Calculated properties

PBEsol on HSE06 geometries run on HfO₂ (hafnium dioxide) [Pca2₁], W on the Hf site (WHf), charge 0, spin 1, about C1 symmetry, nucleus: Hf with 7 O at 2.03 to 2.27 Å, 3.39 Å from the atom with the most spin (remark: the electron may be partly the host's own) finished: Voronoi spin population of the atom = 0.010 electrons